Calculated properties

## amorphous Hf88Al12 oxynitride with 41% N
r²SCAN+rVV10 results
remark: a learned potential made the glass
harmonic phonon specific heat at 500 K: 0.312 J g⁻¹ K⁻¹
harmonic phonon specific heat at 600 K: 0.323 J g⁻¹ K⁻¹